[PBEsol ΔSCF on r2SCAN+rVV10 geometries] ZrO2(-111) (monoclinic, hydroxylated, bridging OH at 4.5 nm⁻²), C atom (in C3H9NOZr; bonded to 3 H and N) of the adsorbed product of the step (O)2Zr(NEtMe)2* + H2O → (O)2Zr(NEtMe)(OH)* + HNEtMe (earlier: Zr(NEtMe)4 binds at O-H and loses NEtMe as HNEtMe, then the grafted group loses NEtMe as HNEtMe to another O-H), surface coverage 0.75 nm⁻² (remark: its lab check passed, but had no case like this; the product may have lower forms): core-level C 1s binding energy (from the vacuum level of the adsorbate-free surface, calibrated to one measured line) = 290.28 eV
[r2SCAN ΔSCF on r2SCAN+rVV10 geometries] (0001) surface of β-Si3N4 with NH2 and NH coverages of 6.0 and 6.0 nm⁻², C atom (in C6H18N3Zr; bonded to 2 H, N and C; one of 2 alike) of the adsorbed product of the step N-Zr(NEtMe)3* + NH3 → N-Zr(NH2)(NEtMe)2* + HNEtMe (earlier: Zr(NEtMe)4 binds at N-H and loses NEtMe as HNEtMe), surface coverage 0.67 nm⁻² (remark: its lab check passed, but had no case like this; the product may have lower forms): core-level C 1s binding energy (from the vacuum level of the adsorbate-free surface, calibrated to one measured line) = 289.24 eV